Calculated properties

compound, space group, theory, DOS within ~0.2 eV of E_F [states/eV per atom], average v_F [10⁵ m/s]
Mo2RuNi, P4/mmm, DFT-r2SCAN, 0.597, 5.355